{"formula": "2H-MoS₂ (P63/mmc) substitutionally doped with phosphorus to 3.7×10²⁰ cm⁻³ (1% of the sulfur sites)", "case": "non-SOC calculation, bulk layered phase, ordered array of charge-neutral dopants, undoped lattice constants from r2SCAN+rVV10", "xc": "LAK on r2SCAN+rVV10 geometries", "remark": "the same calculation in HSE06 missed its lab check", "optical effective mass of the undoped host at the same hole concentration in the rigid-band approximation [m₀]": 0.780, "unscreened free-carrier plasma energy from rigid emptying of the undoped host's valence bands to the same hole concentration [eV]": 0.808}
{"formula": "As-doped 3C-SiC (F-43m) with 6.25% of the C sites substituted (3.0×10²¹ cm⁻³)", "case": "periodically doped with neutral impurities, r2SCAN cell parameters from before doping, excluding SOC", "xc": "HSE06 on r2SCAN geometries", "remark": "this method missed its lab check", "optical effective mass of the undoped host in the rigid-band approximation at the same electron concentration [m₀]": 0.402, "unscreened ħω_p (undoped host, rigid bands, same electron concentration) [eV]": 3.22}